Calculated properties

Calculations on AuTi4AsO2 (space group #187) with MACE-MPA-0 (machine-learned potential) (remark: doubtful: it relaxed to a cell whose proportions differ from the given one's by over 8%) yield a G_VRH of 43.15 GPa, a Hill-averaged Young's modulus of 118.6 GPa, an elastic stiffness c11 of 192.5 GPa, an elastic stiffness c12 of 121.5 GPa, an elastic stiffness c13 of 147.9 GPa and an elastic stiffness c33 of 215.1 GPa.
Calculations on NaAlS2 (space group C2/c) with MACE-MPA-0 (machine-learned potential) yield a G_VRH of 16.12 GPa, a Hill-averaged Young's modulus of 40.19 GPa, a polycrystalline Poisson's ratio ν (Hill average) of 0.246, a polycrystalline longitudinal sound velocity of 4.758 km/s, a polycrystalline transverse sound velocity of 2.760 km/s and a θ_D^el of 323.6 K.
Calculations on Rb2NaInI2Cl2 (space group P2/m) with PET-MAD-S 1.6 (machine-learned potential) yield a G_VRH of 6.79 GPa, a Hill-averaged Young's modulus of 17.59 GPa, a maximum phonon frequency at Γ (simulation cell) of 167.8 cm⁻¹, a polycrystalline Poisson's ratio ν (Hill average) of 0.295, a polycrystalline longitudinal sound velocity of 2.603 km/s and a polycrystalline transverse sound velocity of 1.405 km/s.
Calculations on SnZn2SiN4 (space group #6) with PET-OMAD-S (machine-learned potential) yield a G_VRH of 66.95 GPa, a Hill-averaged Young's modulus of 173.6 GPa, a polycrystalline Poisson's ratio ν (Hill average) of 0.296, a polycrystalline longitudinal sound velocity of 6.336 km/s, a polycrystalline transverse sound velocity of 3.410 km/s and a θ_D^el of 494.7 K.
With GGA-PBEsol, we obtain for CaTa2O6 (space group C2/m) a G_VRH of 53.84 GPa, a Hill-averaged Young's modulus of 137.8 GPa, a maximum phonon frequency at Γ (simulation cell) of 846.0 cm⁻¹, a polycrystalline Poisson's ratio ν (Hill average) of 0.280, a polycrystalline longitudinal sound velocity of 5.114 km/s and a polycrystalline transverse sound velocity of 2.829 km/s.
With PET-OMAD-S (machine-learned potential), we obtain for Ga3B2Bi5 (space group #119) a G_VRH of 22.23 GPa, a Hill-averaged Young's modulus of 58.32 GPa, an elastic stiffness c11 of 84.57 GPa, an elastic stiffness c12 of 27.47 GPa, an elastic stiffness c13 of 41.75 GPa and an elastic stiffness c33 of 73.28 GPa.
With GGA-PBEsol, we obtain for Cd5HgZn2Se8 (space group P3m1) a G_VRH of 16.42 GPa, a Hill-averaged Young's modulus of 44.71 GPa, an elastic stiffness c11 of 74.48 GPa, an elastic stiffness c12 of 43.57 GPa and an elastic stiffness c13 of 38.66 GPa.
With PET-OMAD-S (machine-learned potential), we obtain for Ge7S5Se2 (space group #166) a G_VRH of 36.29 GPa, a Hill-averaged Young's modulus of 92.62 GPa, an elastic stiffness c11 of 116.6 GPa, an elastic stiffness c12 of 36.87 GPa, an elastic stiffness c13 of 54.84 GPa and an elastic stiffness c33 of 94.85 GPa.